Formula, Symmetry, System, Method, Remark, Result
Hf4CN3, Pm-3m, "Ge atom occupying a C lattice site, 1 in every 4 substituted", GGA-PBEsol, -, DOS within ~0.4 eV of E_F 0.291 states/eV per atom
(10-10) Al6C3SeS2 surface, P31m, 5.2 Å thick layer, GGA-PBE, -, calculated VBM–CBM gap 0.80 eV
AuCuSn2, Imm2, -, MACE-MPA-0 (machine-learned potential), -, cell volume per atom 21.7 Å^3/atom
(001) ordered Zr0.5Ti0.5O2 surface, P21, 15.4 Å thick layer, r²SCAN, -, IP 4.38 eV
(010) Ge2BiSbTe5 surface, Cm, 6.1 Å thick layer, LAK, doubtful: it includes the strain energy of another functional's geometry, surface energy γ 0.06 J/m^2
t-hafnium oxide, -, "neutral Hf-site vacancy, periodic cell with 24 atoms", GGA-PBEsol, -, mean outward NN displacement Δr around the defect 0.065 Å; maximum host-atom displacement 0.269 Å
(11-20) yttrium scandate surface, R3c, 5.5 Å thick layer, LDA, doubtful: it includes the strain energy of another functional's geometry, surface energy γ 1.52 J/m^2
molybdenum sulfide selenide, Pm, "2D sheet, 1L", LDA+SOC, -, IP 5.73 eV
Hf3ZrSe5Te3, Pm, "Cl atom occupying a Se lattice site (site 2 of 5), 1 in every 10 substituted", PBE+D3(BJ), -, ΔE_sub -0.54 eV
LuSH, P4/nmm, "neutral S-site vacancy, periodic cell with 24 atoms", r²SCAN, doubtful, total magnetic moment per cell 0.148 μB; maximum site-projected spin moment 0.004 μB
(010) In3GaAs2Sb2 surface, Cm, 4.4 Å thick layer, r²SCAN, -, IP 5.17 eV
(110) ordered Mg0.8Cd0.2Ag surface, P4/mmm, 7.1 Å thick layer, r2SCAN+rVV10, doubtful: it includes the strain energy of another functional's geometry, surface energy γ 1.05 J/m^2